Calculated properties

r2SCAN + spin-orbit coupling gives LiMn(HPO4)2 [P21212] an orbital moment of Mn for a-axis magnetisation of -0.006 μB. hybrid DFT (HSE06) gives a Mg atom occupying a Cu lattice site (MgCu) in chalcopyrite CuBS<sub>2</sub> a (+/−) thermodynamic transition level above the valence band edge of 2.55 eV and a (+/−) thermodynamic transition level below the conduction band edge of 0.21 eV. DFT (r2SCAN) predicts that Ga<sub>4</sub>Au<sub>4</sub>Ba [P4<sub>2</sub>/nmc] has an absolute value of the nuclear quadrupole coupling constant of gold of 138 MHz and a highest nuclear quadrupole resonance frequency of gold of 69.2 MHz. G₀W₀@r2SCAN, plus r2SCAN's shift by spin-orbit coupling gives BaV<sub>2</sub>O<sub>6</sub>·H<sub>2</sub>O [P2<sub>1</sub>2<sub>1</sub>2<sub>1</sub>] (geometry optimized with r2SCAN) a calculated energy gap of 5.38 eV. r2SCAN with HSE06 band edges gives Pb on Bi's site in Bi6SeO12 [R-3] (in equilibrium with the phases into which the crystal would decompose) a formation energy (E<sub>F</sub> = E<sub>g</sub>/2) of 0.25 eV. r2SCAN+rVV10 predicts that the 189Os Mössbauer spectrum of OsNaH<sub>2</sub>Cl<sub>8</sub> [C2/m] has an eQV_zz(Os) of -5.20 mm/s, a zz component of the Os electric-field-gradient tensor in its principal axis system of -7.31 ×10²¹ V/m² and a (V<sub>xx</sub> − V<sub>yy</sub>)/V<sub>zz</sub> at the Os site of 0.50. r2SCAN + spin-orbit coupling gives Cu<sub>3</sub>Mn [Pm-3m] a m<sub>L</sub>(Mn) with spins along the c direction of 0.010 μB and an orbital moment of Mn for a-axis magnetisation of 0.011 μB. r2SCAN with HSE06 band edges predicts that a Cl atom occupying a F lattice site (ClF) in alpha-potassium bifluoride (optimal growth conditions for forming the defect) has a formation energy (E<sub>F</sub> = E<sub>g</sub>/2) of 0.78 eV. r2SCAN + spin-orbit coupling gives SrMn2Si2 [I4/mmm] a m<sub>L</sub>(Mn) with spins along the c direction of 0.008 μB and an orbital moment of Mn for a-axis magnetisation of 0.011 μB. DFT (r2SCAN) predicts that the 193Ir Mössbauer spectrum of In<sub>8</sub>IrCa<sub>2</sub> [P4/mmm] has an Ir quadrupole splitting of 0.21 mm/s, a zz component of the Ir electric-field-gradient tensor in its principal axis system of 1.39 ×10²¹ V/m² and a (V<sub>xx</sub> − V<sub>yy</sub>)/V<sub>zz</sub> at the Ir site of 0.00. r2SCAN+rVV10 gives LaAsSe [I4/mmm] a visible light transmission (VLT) through a 10 nm film of 66 %. r2SCAN + spin-orbit coupling predicts that ZrCrBa<sub>2</sub>O<sub>6</sub> [I4/mmm] has a m<sub>L</sub>(Cr) with spins along the c direction of -0.004 μB. HSE06 + spin-orbit coupling gives electrons in hexagonal Laves phase Al<sub>2</sub>Hf a Seebeck coefficient at 900 K and a carrier concentration of 1e+18 cm⁻³ of -2 uV/K, a Seebeck coefficient at 900 K and a carrier concentration of 1e+19 cm⁻³ of -3 uV/K and a Seebeck coefficient at 900 K and a carrier concentration of 1e+20 cm⁻³ of -6 uV/K. r2SCAN + spin-orbit coupling predicts that FeRhAu [Cmcm] has a magnetocrystalline anisotropy constant of 1.19 MJ/m³ and a magneto-crystalline anisotropy energy E<sub>MCA</sub> of 0.33 meV per magnetic atom. DFT (r2SCAN) gives Ga<sub>2</sub>Ca<sub>3</sub>Si<sub>3</sub>O<sub>12</sub> garnet (at a temperature of 300 K) a Γ<sub>4ph</sub> as a percentage of Γ<sub>total</sub> for heat-carrying phonons of 3. DFT (r2SCAN) predicts that AuLaOSe [Cmme] has an absolute value of the nuclear quadrupole coupling constant of gold of 401 MHz and a highest nuclear quadrupole resonance frequency of gold of 211 MHz. r2SCAN+rVV10 predicts that PuHgBa<sub>2</sub>S<sub>5</sub> [Cc] has a magnetic moment of 0.44 μB per atom. HSE06 + spin-orbit coupling predicts that holes in Ba2ZnGe2O7 [P-421m] (remark: The holes are so heavy that they may hop rather than move in bands, which the calculation assumes) has a Seebeck coefficient at 600 K and a carrier concentration of 1e+18 cm⁻³ of 783 uV/K, a Seebeck coefficient at 600 K and a carrier concentration of 1e+19 cm⁻³ of 585 uV/K, a Seebeck coefficient at 600 K and a carrier concentration of 1e+20 cm⁻³ of 388 uV/K and a Seebeck coefficient at 600 K and a carrier concentration of 1e+21 cm⁻³ of 198 uV/K. DFT (r2SCAN) gives Ti<sub>4</sub>Ca<sub>3</sub>SrO<sub>12</sub> [Pm] an electron-polaron mass m<sub>pol</sub> of 1.8 m₀. r2SCAN+rVV10 with HSE06 band edges gives R-3m TlBiS2(01-12) on P63mc ZnS(10-10) (remark: this method missed its lab check) a conduction-band offset (TlBiS<sub>2</sub> minus ZnS) of -2.11 eV. hybrid DFT (HSE06) gives Pu<sub>2</sub>PaLi<sub>3</sub>Se<sub>6</sub> [C2/m] a calculated energy gap of 0.33 eV. r2SCAN + spin-orbit coupling predicts that PtRh<sub>2</sub>Fe [P4/mmm] has a m<sub>L</sub>(Fe) with spins along the c direction of 0.065 μB, a m<sub>L</sub>(Rh) with spins along the c direction of 0.033 μB, a m<sub>L</sub>(Pt) with spins along the c direction of 0.020 μB, an orbital moment of Fe for a-axis magnetisation of 0.061 μB, an orbital moment of Rh for a-axis magnetisation of 0.035 μB and an orbital moment of Pt for a-axis magnetisation of 0.011 μB. r2SCAN + spin-orbit coupling gives CoRh4CuGa2 [P4/mmm] a magnetocrystalline anisotropy constant of -0.24 MJ/m³ and a magneto-crystalline anisotropy energy E<sub>MCA</sub> of -0.16 meV per magnetic atom. r2SCAN with HSE06 band edges gives a Nb atom occupying a Zr lattice site (NbZr) in barium zirconate [R-3c] (remark: further charges may be stable) a zero-phonon line for hole capture in charge state 0 of 3.85 eV, a relaxation energy for hole capture in charge state 0 of 0.94 eV, an average phonon energy for hole capture in charge state 0 of 82 meV, a lower-bound Huang-Rhys factor for capture of a hole by the defect with charge 0 of 11.5, a classical activation barrier to radiationless hole capture at a centre of charge 0 of 2.23 eV and an emission peak energy for radiative hole capture in charge state 0 of 2.90 eV. r2SCAN with HSE06 band edges predicts that MoSi2 on AlGaSb2(001) (remark: this method failed a lab check: a barrier's change between two contacts on one III–V crystal; this method failed a lab check: a barrier's change between two nitrides or other such compounds on Si or Ge) has a Schottky barrier to the valence band of 0.25 eV. DFT (r2SCAN) predicts that BaAlF6 [Fm-3m] has a zz component of the Ba electric-field-gradient tensor in its principal axis system of -0.56 ×10²¹ V/m², a (V<sub>xx</sub> − V<sub>yy</sub>)/V<sub>zz</sub> at the Ba site of 0.00, an absolute value of the nuclear quadrupole coupling constant of barium of 3.22 MHz, a highest nuclear quadrupole resonance frequency of barium of 1.61 MHz, a zz component of the Al electric-field-gradient tensor in its principal axis system of -0.014 ×10²¹ V/m² and a (V<sub>xx</sub> − V<sub>yy</sub>)/V<sub>zz</sub> at the Al site of 0.00. r2SCAN+U+rVV10 predicts that titanium difluoride [Pc] has an effective electron mass in the c direction of 1.1 m₀ and a b-axis electron effective mass of 2.3 m₀. hybrid DFT (HSE06) predicts that a Se atom occupying an Al site (SeAl) in Al<sub>50</sub>N<sub>50</sub> glass (at.%) (remark: this method missed its lab check in oxides; a learned potential made the glass; only 2 of 6 sites gave a value) has a standard deviation of the vertical +3 → +2 trap level above the valence band edge, taken over sites of 0.37 eV. r2SCAN + spin-orbit coupling predicts that Fe<sub>2</sub>Mn<sub>4</sub>P<sub>3</sub> [Amm2] has an orbital moment of Fe for a-axis magnetisation of 0.056 μB and a m<sub>L</sub>(Fe) with spins along the c direction of 0.056 μB. DFT (r2SCAN) gives Sn<sub>4</sub>Ag<sub>3</sub>PtBa<sub>2</sub> [P-4m2] a (V<sub>xx</sub> − V<sub>yy</sub>)/V<sub>zz</sub> at the Ba site of 0.02, a zz component of the Pt electric-field-gradient tensor in its principal axis system of 6.59 ×10²¹ V/m² and a (V<sub>xx</sub> − V<sub>yy</sub>)/V<sub>zz</sub> at the Pt site of 0.00. r2SCAN + spin-orbit coupling gives CoPt2Zn [I4/mmm] a magnetocrystalline anisotropy constant of -0.78 MJ/m³ and a magneto-crystalline anisotropy energy E<sub>MCA</sub> of -0.27 meV per magnetic atom. r2SCAN with HSE06's shift gives Ge<sub>41</sub>As<sub>21</sub>Te<sub>22</sub>Se<sub>16</sub> glass (remark: a learned potential made the glass; this method failed a lab check: Tauc gap, between like materials) a calculated band gap energy by the Tauc method of 0.631 eV.